Compound	Space group	System	Theory	Remark	Result
rock-salt TiO	-	-	r2SCAN, from the Fermi surface	-	mean plasma frequency 5.64 eV
SrTa2O6	Pbcn	-	HSE06	-	formation energy -3.09 eV per atom
HfSbTe	Immm, no. 71	-	r²SCAN	-	free path beyond which half of the heat is carried at 300 K by the Boltzmann equation in r2SCAN 39.0 nm; share of the heat-carrying phonons' scattering that is by four-phonon collisions in r2SCAN at 300 K 7.39 %
WTeSe	C2/m, no. 12	-	HSE06	-	computed band gap 0.00 eV
Hf5Si4	P41212, no. 92	-	r2SCAN, quasi-harmonic to first order	-	mean linear thermal expansion at 300 K by r2SCAN 7.6 10⁻⁶/K; mean linear thermal expansion from 300 to 1000 K by r2SCAN 8.2 10⁻⁶/K; mean Grüneisen parameter at 300 K by r2SCAN 1.61; thermal pressure coefficient at 300 K by r2SCAN 3.45 MPa/K
Cu2SiSe3	P31, no. 144	-	HSE06	-	computed band gap 1.26 eV
Ca2HfO4	Pbam	-	r²SCAN	-	density 5.84 g/cm³; energy above competing phases 3 meV/atom; cohesive energy 6.65 eV/atom
In2Se2S	I41md	-	r2SCAN+rVV10	-	net magnetic moment 0.00 μB per atom
SmPd2Ge (201) surface	Pnma, no. 62	-	r²SCAN	-	work function 3.84 eV
PbAl2O4	Ama2, no. 40	-	r²SCAN	-	formation energy -2.71 eV per atom
KPd6Se2	P4/mmm, no. 123	-	r²SCAN	-	volume 19.0 Å³ per atom
Mg4CoNi2C5	P-1	(10-1) surface	r2SCAN+rVV10	-	surface energy 1.02 J/m²
LaBiMn4O12	P-31m, no. 162	temperature: 300	Boltzmann equation in r2SCAN+U	without scattering by spins	mean lattice thermal conductivity in r2SCAN+U at 300 K 8.28 W/(m K); lattice thermal conductivity in its worst direction at 300 K by the Boltzmann equation in r2SCAN+U 4.86 W/(m K); ratio of the best direction's lattice thermal conductivity to the worst's at 300 K by the Boltzmann equation in r2SCAN+U 2.05
RuSb12O20	I23, no. 197	-	G0W0 from r2SCAN	-	electrons' onset of fast impact ionisation by G0W0 4.76 eV; computed band gap by G0W0, as the ionisation rates use it 1.89 eV; holes' onset of fast impact ionisation by G0W0 5.4 eV; lifetime of electrons 15 eV above the conduction bottom by G0W0 0.68 fs
MgZn4O5	P3m1, no. 156	-	Meep, on r2SCAN with the gap of HSE06	-	efficiency of a flat lens's zone at 633 nm 21.7 %
Sc4PSe3	Cmmm, no. 65	-	r2SCAN, from the optical spectrum	-	plasma energy of the free electrons 3.68 eV